DFT results

At the LDA level, ordered Al0.5InGa0.5O3 [R3] shows a V/N of 10.6 Å^3/atom.